Q: What does optB88-vdW//rev-vdW-DF2 give for CHOH_ads → HCO_ads + H_ads on aluminum-terminated Ni$_2$Al$_3$(10-11) (remark: not checked against measurements)?
A: The ΔE$_{rxn}$ (species adsorbed separately) is -1.65 eV.

Task: estimate the rev-vdW-DF2 result for the reaction Co(tmeda)Cl2(g) + 2 HCOOH(g) → Co(s) + CH3N(CH3)CHCHN(CH3)CH3(g) + 2 CO2(g) + 2 H2(g) + 2 HCl(g) (tmeda: tetramethylethylenediamine) (remark: this method missed its lab check, putting depositions too far uphill).
Answer: electronic contribution to the reaction energy 1.68 eV, reaction Gibbs energy at 200 °C with all gaseous species at partial pressures of 1 bar -1.42 eV, reaction Gibbs energy at 300 °C with all gaseous species at partial pressures of 1 bar -1.93 eV and reaction Gibbs energy at 400 °C with all gaseous species at partial pressures of 1 bar -2.44 eV

Q: What does r²SCAN+rVV10 give for the band of the O-H stretch of weakly hydrogen-bonded OH bonded to Ga (one mode per cell) at the reacting site after the step O-ZrCl3* + H2O → O-ZrCl2(OH)* + HCl (earlier: ZrCl4 binds at O-H and loses Cl as HCl) on amorphous InGaZnO$_4$ with 6.9 OH/nm² (1.2 nm² surface cell) (remark: such values missed their lab check in r2SCAN+rVV10; one small patch, and a learned potential made the glass; other bonds also changed, which the equation doesn't show; the product may have lower forms)?
A: The wave number (harmonic) is 3721 cm-1 and the harmonic vibrational frequency upon H-to-D isotopic substitution is 2709 cm-1.

Task: estimate the HSE06 on r²SCAN+rVV10 geometries result for the tetragonal (P42/nmc) phase of Hf$_{0.5}$Zr$_{0.5}$O$_2$ doped with Eu on 18.8% of cation sites, with 4.69% of the O sites vacant for charge compensation (unstressed, disorder represented by a single Hf$_{13}$Zr$_{13}$Eu$_6$O$_{61}$ quasirandom cell) (remark: not checked against measurements; the tetragonal cell is distorted, and is tetragonal only on average; nearer to cubic than to tetragonal; 4f levels left out).
Answer: theoretical E$_{gap}$ (counting any defect levels) 5.56 eV

Q: What does HSE06 ΔSCF give for an O atom (bonded to 2 Si at 1.60 to 1.63 Å with an angle of 143°; 2.6 Å from the defect's centre; 1.3 Å into the Si0.5Ge0.5 from the interface) at interstitial H (charge +1; 1.8 Å into the Si0.5Ge0.5 from the interface) in a stack of SiO$_2$ on strained Si$_{0.5}$Ge$_{0.5}$(001) lattice-matched in plane to Si (remark: atoms' shifts narrowly missed their lab check; one small model of the interface; the alloy is an ordered stand-in; includes a wider rearrangement of the stack)?
A: The O 1s core-level shift relative to the same atom in the defect-free structure is 0.84 eV.

Task: estimate the hybrid DFT (HSE06) result for a regular Si-N bond near the interface of nitrided SiO$_2$ on the polar faces of 4H-SiC (1.6 Å into the amorphous SiO2 from interface 1, the Si face, (0001), of 4H-SiC against nitrided SiO2, total charge 0, reaction: Si-N + H2O → Si-OH + H-N) (remark: one path at one site in one model; may include a change elsewhere in the stack; not checked against measurements).
Answer: E$_{TS}$ − E$_{IS}$ 1.32 eV, reverse energy barrier 0.96 eV and energy difference between final and initial states, E$_f$ − E$_i$ 0.36 eV

Task: estimate the optB88-vdW//rev-vdW-DF2 result for RhH(PF$_3$)$_4$* → Rh(PF$_3$)$_4$* + H* on Rh(111) already carrying 5.7 × 10¹⁴ CO/cm² (supercell area of 1.57 nm²) (remark: the same calculation in rev-vdW-DF2 missed its lab check on clean surfaces' barriers).
Answer: forward activation barrier from the adsorbed reactant 0.20 eV

Task: estimate the PBEsol ΔSCF on r²SCAN+rVV10 geometries result for a surface Pd atom (bonded to 9 Pd, and to F of the adsorbate; level with the adsorbate-free surface's top heavy atom; one of 6 alike) beside reacted F2 (split into 2 × F (on Pd)) on uncovered (111) face of palladium (surface concentration Γ = 0.95 nm⁻²) (remark: its lab check passed, but had no case like this; other products may be lower).
Answer: Pd 3d5/2 BE (vs. E$_F$, one-point calibration to experiment) 334.78 eV and ΔBE(Pd 3d5/2) vs. the substrate peak -0.30 eV

Task: estimate the PBEsol ΔSCF on HSE06 geometries result for an In atom (bonded to 5 O at 2.11 to 2.28 Å and 1 N at 2.36 Å; bonded to the added N; 2.7 Å into the amorphous In3GaZn2O8 from the interface) at N on O's site with added H (charge 0; 2.4 Å into the amorphous In3GaZn2O8 from the interface) in a stack of amorphous HfO2 on amorphous In3GaZn2O8 (remark: atoms' shifts narrowly missed their lab check; one small model of the interface).
Answer: In 3d CLS vs. mean BE inside defect-free a-In$_3$GaZn$_2$O$_8$ -0.10 eV, initial-state part of ΔE$_B$(In 3d) w.r.t. the mean E$_B$ of interior sites in amorphous In$_3$GaZn$_2$O$_8$ with the defect absent -0.06 eV and screening contribution to the In 3d binding-energy shift with respect to the average inside the a-In$_3$GaZn$_2$O$_8$ without the defect -0.04 eV

Task: estimate the LAK on r²SCAN geometries result for a Zn atom (bonded to 4 O; 2.04 Å from the defect) at an O vacancy with one H 3.5 Å away (charge -1; as H on metal; the missing O was bonded to 1 Ga and 3 Zn; the metals nearest to the vacant site are Zn at 1.5 Å, Ga at 1.7 Å, Zn at 2.0 Å, In at 3.3 Å and Ga at 3.5 Å) in amorphous 3:2:1 indium-gallium-zinc oxide (remark: such values missed their lab check; a learned potential made the glass; metals trap two of the electrons, and in HSE06 such forms are almost never as stable as charge +1).
Answer: ⁶⁷Zn C_Q -16.8 MHz

Q: What does hybrid DFT (HSE06) give for vanadium (V, which isn't a vacancy) on Cd's site in Mg3CdTe4 (space group P-43m) (an ordered alloy) (remark: this method missed its lab check on levels)?
A: The zero-phonon transition energy for electron capture by the q = +1 defect is 1.84 eV, the relaxation energy for electron capture in charge state +1 is 0.36 eV, the average phonon energy ⟨ħω⟩ for electron trapping at a defect of charge +1 is 24 meV, the lower limit on the Huang–Rhys factor for electron capture by a center of charge +1 is 15.3, the classical CC-diagram barrier to nonradiative electron trapping by a defect of charge +1 is 1.49 eV and the emission maximum assuming radiative electron capture by a center of charge +1 is 1.47 eV.

Q: What does rev-vdW-DF2 give for inward O diffusion at the C54 TiSi$_2$(131) surface with Si/Ti termination (axes a < b < c, 1.4 O atoms/nm², from its most stable site up to 2.15 Å deep to that 2.15 to 4.3 Å deep) (remark: not checked against measurements; run without spin, though it may be magnetic; a lower route may have been missed; not the effective barrier, as the route passes a lower minimum that would trap the atom)?
A: The E$_{TS}$ − E$_{IS}$ without zero-point energy is 1.10 eV.